amorphous In-Ga oxide (In:Ga = 3:1), 13 O atoms (those within 4 Å of the defect) at an O vacancy (charge +2; the missing O was bonded to 2 In and 1 Ga; nearest metals Ga at 2.1 Å, In at 2.5 Å, In at 2.7 Å, In at 3.1 Å and In at 3.2 Å)
functional: r2SCAN meta-GGA
remark: not checked against measurements; a learned potential made the glass; without the cell's charged background, about 0.2 eV higher per unit of positive charge
mean initial-state ΔEB(O 1s) relative to the same atoms with no defect: 0.07 eV

a-GaZnO (Ga:Zn = 5:1), 17 O atoms (those within 4 Å of the defect) at an O vacancy (charge 0; the missing O was bonded to 3 Ga; nearest metals Ga at 1.5 Å, Ga at 1.7 Å, Ga at 2.4 Å, Ga at 3.1 Å and Ga at 3.4 Å)
functional: r2SCAN meta-GGA
remark: not checked against measurements; a learned potential made the glass
mean initial-state ΔEB(O 1s) relative to the same atoms with no defect: -0.04 eV

a-InGaO (In:Ga = 1:5), 16 O atoms (those within 4 Å of the defect) at an O vacancy holding one H (charge -1; as H on metal; the missing O was bonded to 1 In and 2 Ga; nearest metals Ga at 1.3 Å, Ga at 1.8 Å, In at 2.4 Å, Ga at 3.1 Å and Ga at 3.6 Å)
functional: r2SCAN meta-GGA
remark: not checked against measurements; a learned potential made the glass; the structure isn't a minimum in HSE06; it may ionize in a larger cell; metals trap two of the electrons, and in HSE06 such forms are almost never as stable as charge +1; without the cell's charged background, about 0.2 eV higher per unit of positive charge
mean initial-state ΔEB(O 1s) relative to the same atoms with no defect: -0.18 eV

a-GaZnO (Ga:Zn = 2:1), 18 O atoms (those within 4 Å of the defect) at an O vacancy holding two H (charge 0; as two H on metals; the missing O was bonded to 2 Ga and 2 Zn; nearest metals Ga at 2.2 Å, Ga at 2.4 Å, Zn at 2.5 Å, Zn at 2.6 Å and Ga at 3.6 Å)
functional: r2SCAN meta-GGA
remark: not checked against measurements; a learned potential made the glass
mean initial-state ΔEB(O 1s) relative to the same atoms with no defect: 0.01 eV

a-GaZnO (Ga:Zn = 1:5), 11 non-hydroxyl O atoms (those within 4 Å of the defect) at interstitial H (charge -1; as a hydroxyl; nearest metals Zn at 2.4 Å, Zn at 2.5 Å, Zn at 2.6 Å, Zn at 2.6 Å and Zn at 2.8 Å)
functional: r2SCAN meta-GGA
remark: not checked against measurements; a learned potential made the glass; it may ionize in a larger cell; metals trap two of the electrons, and in HSE06 such forms are almost never as stable as charge +1; includes a lasting rearrangement of the glass; without the cell's charged background, about 0.2 eV higher per unit of positive charge
mean initial-state ΔEB(O 1s) relative to the same atoms with no defect: 0.16 eV

melt-quenched amorphous InGaZnO4 (quench rate 3 K/ps), 12 O atoms (those within 4 Å of the defect) at an O vacancy (charge +2; the missing O was bonded to 2 Ga and 2 Zn; nearest metals Ga at 2.1 Å, Zn at 2.2 Å, Zn at 2.3 Å, Ga at 2.4 Å and In at 3.4 Å)
functional: r2SCAN meta-GGA
remark: not checked against measurements; a learned potential made the glass; without the cell's charged background, about 0.2 eV higher per unit of positive charge
mean initial-state ΔEB(O 1s) relative to the same atoms with no defect: 0.34 eV

amorphous mixed oxide of indium, gallium and zinc in the atomic proportions 3:2:1, 102 O atoms, melt-quench model no. 6, without defects
functional: r2SCAN meta-GGA
remark: not checked against measurements; a learned potential made the glass
mean initial-state 1s binding energy of the 12 O atoms bound to 3 In and 1 Zn minus that of all O atoms: -0.05 eV
initial-state contribution to the oxygen 1s binding-energy shift, averaged over the 6 atoms bonded to 4 In and referenced to the average of all oxygen atoms: -0.09 eV
mean initial-state 1s binding energy of the 13 O atoms bound to 1 In and 2 Ga minus that of all O atoms: 0.14 eV
mean initial-state O 1s BE shift from the all-site mean for the 10 sites with 1 In, 1 Ga and 1 Zn nearest neighbours: -0.14 eV

amorphous In-Ga-Zn oxide (In:Ga:Zn = 2:1:3), 14 O atoms (those within 4 Å of the defect) at an O vacancy (charge +2; the missing O was bonded to 3 In and 1 Zn; nearest metals In at 2.1 Å, In at 2.4 Å, In at 2.7 Å, Zn at 2.8 Å and Zn at 3.4 Å)
functional: r2SCAN meta-GGA
remark: not checked against measurements; a learned potential made the glass; includes a lasting rearrangement of the glass; without the cell's charged background, about 0.2 eV higher per unit of positive charge
mean initial-state ΔEB(O 1s) relative to the same atoms with no defect: 0.09 eV

amorphous In-Ga-Zn oxide (In:Ga:Zn = 2:1:2), 15 O atoms (those within 4 Å of the defect) at an O vacancy with one H 2.3 Å away (charge -1; as H on metal; the missing O was bonded to 2 In and 1 Zn; the metals nearest to the vacant site are In at 1.6 Å, In at 1.8 Å, Zn at 2.3 Å, Zn at 2.8 Å and Zn at 3.3 Å)
functional: r2SCAN meta-GGA
remark: not checked against measurements; a learned potential made the glass; metals trap two of the electrons, and in HSE06 such forms are almost never as stable as charge +1; without the cell's charged background, about 0.2 eV higher per unit of positive charge
mean initial-state ΔEB(O 1s) relative to the same atoms with no defect: -0.08 eV

a-InGaO (In:Ga = 1:2), 13 O atoms (those within 4 Å of the defect) at interstitial H (charge -1; as H on metal; nearest metals Ga at 1.6 Å, Ga at 1.8 Å, Ga at 2.9 Å, Ga at 3.1 Å and In at 3.2 Å)
functional: r2SCAN meta-GGA
remark: not checked against measurements; a learned potential made the glass; usually not the lowest form at this charge; includes a lasting rearrangement of the glass; without the cell's charged background, about 0.2 eV higher per unit of positive charge
mean initial-state ΔEB(O 1s) relative to the same atoms with no defect: -0.23 eV

amorphous mixed oxide of indium, gallium and zinc in the atomic proportions 3:1:2, 20 O atoms (those within 4 Å of the defect) at an O vacancy with one H 3.6 Å away (charge -1; as H on metal; the missing O was bonded to 3 In and 1 Ga; the metals nearest to the vacant site are Zn at 1.5 Å, Ga at 1.6 Å, In at 2.5 Å, Zn at 2.8 Å and Zn at 3.5 Å)
functional: r2SCAN meta-GGA
remark: not checked against measurements; a learned potential made the glass; it may ionize in a larger cell; metals trap two of the electrons, and in HSE06 such forms are almost never as stable as charge +1; without the cell's charged background, about 0.2 eV higher per unit of positive charge
mean initial-state ΔEB(O 1s) relative to the same atoms with no defect: -0.15 eV

a-GaZnO (Ga:Zn = 1:1), 17 non-hydroxyl O atoms (those within 4 Å of the defect) at an O vacancy holding two H (charge +2; as one H on metal and a hydroxyl; the missing O was bonded to 1 Ga and 2 Zn; nearest metals Ga at 1.7 Å, Zn at 2.1 Å, Zn at 2.1 Å, Zn at 2.9 Å and Zn at 3.8 Å)
functional: r2SCAN meta-GGA
remark: not checked against measurements; a learned potential made the glass; without the cell's charged background, about 0.2 eV higher per unit of positive charge
mean initial-state ΔEB(O 1s) relative to the same atoms with no defect: 0.31 eV

a-InZnO (In:Zn = 5:1), 11 O atoms (those within 4 Å of the defect) at interstitial H (charge -1; as H on metal; nearest metals In at 1.9 Å, In at 2.0 Å, In at 2.9 Å, Zn at 3.1 Å and Zn at 3.4 Å)
functional: r2SCAN meta-GGA
remark: not checked against measurements; a learned potential made the glass; usually not the lowest form at this charge; without the cell's charged background, about 0.2 eV higher per unit of positive charge
mean initial-state ΔEB(O 1s) relative to the same atoms with no defect: -0.11 eV

a-InGaO (In:Ga = 1:1), 15 non-hydroxyl O atoms (those within 4 Å of the defect) at interstitial H (charge +1; as a hydroxyl; nearest metals In at 2.5 Å, Ga at 2.5 Å, Ga at 2.7 Å, Ga at 3.1 Å and Ga at 3.1 Å)
functional: r2SCAN meta-GGA
remark: not checked against measurements; a learned potential made the glass; includes a lasting rearrangement of the glass; without the cell's charged background, about 0.2 eV higher per unit of positive charge
mean initial-state ΔEB(O 1s) relative to the same atoms with no defect: 0.09 eV

amorphous mixed oxide of indium, gallium and zinc in the atomic proportions 4:2:3, 11 O atoms (those within 4 Å of the defect) at interstitial H (charge -1; as H on metal; nearest metals Zn at 1.6 Å, In at 2.0 Å, Zn at 2.7 Å, Zn at 2.8 Å and Zn at 3.1 Å)
functional: r2SCAN meta-GGA
remark: not checked against measurements; a learned potential made the glass; usually not the lowest form at this charge; includes a lasting rearrangement of the glass; without the cell's charged background, about 0.2 eV higher per unit of positive charge
mean initial-state ΔEB(O 1s) relative to the same atoms with no defect: -0.18 eV

a-GaZnO (Ga:Zn = 1:2), 12 non-hydroxyl O atoms (those within 4 Å of the defect) at interstitial H (charge -1; as a hydroxyl; nearest metals Zn at 2.2 Å, Zn at 2.4 Å, Zn at 2.4 Å, Zn at 2.5 Å and Zn at 2.6 Å)
functional: r2SCAN meta-GGA
remark: not checked against measurements; a learned potential made the glass; metals trap two of the electrons, and in HSE06 such forms are almost never as stable as charge +1; includes a lasting rearrangement of the glass; without the cell's charged background, about 0.2 eV higher per unit of positive charge
mean initial-state ΔEB(O 1s) relative to the same atoms with no defect: -0.20 eV

amorphous In-Ga-Zn oxide (In:Ga:Zn = 1:4:1), 15 non-hydroxyl O atoms (those within 4 Å of the defect) at interstitial H (charge +1; as a hydroxyl; nearest metals Zn at 2.5 Å, Ga at 2.5 Å, Ga at 2.6 Å, Zn at 2.6 Å and Ga at 2.7 Å)
functional: r2SCAN meta-GGA
remark: not checked against measurements; a learned potential made the glass; without the cell's charged background, about 0.2 eV higher per unit of positive charge
mean initial-state ΔEB(O 1s) relative to the same atoms with no defect: 0.13 eV

amorphous In-Ga-Zn oxide (In:Ga:Zn = 5:1:6), 12 O atoms (those within 4 Å of the defect) at interstitial H (charge -1; as H on metal; nearest metals Zn at 1.7 Å, In at 1.9 Å, Zn at 2.2 Å, Zn at 3.3 Å and In at 3.5 Å)
functional: r2SCAN meta-GGA
remark: not checked against measurements; a learned potential made the glass; usually not the lowest form at this charge; without the cell's charged background, about 0.2 eV higher per unit of positive charge
mean initial-state ΔEB(O 1s) relative to the same atoms with no defect: -0.18 eV

amorphous mixed oxide of indium, gallium and zinc in the atomic proportions 2:1:1, 15 O atoms (those within 4 Å of the defect) at an O vacancy with one H 2.3 Å away (charge -1; as H on metal; the missing O was bonded to 1 In, 1 Ga and 1 Zn; the metals nearest to the vacant site are Ga at 1.6 Å, In at 1.8 Å, Zn at 2.6 Å, Zn at 2.9 Å and Ga at 3.4 Å)
functional: r2SCAN meta-GGA
remark: not checked against measurements; a learned potential made the glass; metals trap two of the electrons, and in HSE06 such forms are almost never as stable as charge +1; without the cell's charged background, about 0.2 eV higher per unit of positive charge
mean initial-state ΔEB(O 1s) relative to the same atoms with no defect: -0.12 eV

a-InZnO (In:Zn = 1:2), 13 O atoms (those within 4 Å of the defect) at interstitial H (charge -1; as H on metal; nearest metals Zn at 1.6 Å, In at 1.9 Å, Zn at 2.1 Å, Zn at 2.6 Å and Zn at 3.2 Å)
functional: r2SCAN meta-GGA
remark: not checked against measurements; a learned potential made the glass; usually not the lowest form at this charge; without the cell's charged background, about 0.2 eV higher per unit of positive charge
mean initial-state ΔEB(O 1s) relative to the same atoms with no defect: -0.13 eV

Ga2O3 in the amorphous phase, 15 non-hydroxyl O atoms (those within 4 Å of the defect) at interstitial H (charge +1; as a hydroxyl; nearest metals Ga at 2.3 Å, Ga at 2.4 Å, Ga at 2.4 Å, Ga at 2.5 Å and Ga at 2.9 Å)
functional: r2SCAN meta-GGA
remark: not checked against measurements; a learned potential made the glass; without the cell's charged background, about 0.2 eV higher per unit of positive charge
mean initial-state ΔEB(O 1s) relative to the same atoms with no defect: 0.28 eV

a-InZnO (In:Zn = 1:5), 14 O atoms (those within 4 Å of the defect) at an O vacancy holding one H (charge +1; as H on metal; the missing O was bonded to 1 In and 3 Zn; nearest metals Zn at 2.0 Å, Zn at 2.2 Å, In at 2.6 Å, Zn at 2.7 Å and Zn at 3.2 Å)
functional: r2SCAN meta-GGA
remark: not checked against measurements; a learned potential made the glass; without the cell's charged background, about 0.2 eV higher per unit of positive charge
mean initial-state ΔEB(O 1s) relative to the same atoms with no defect: 0.13 eV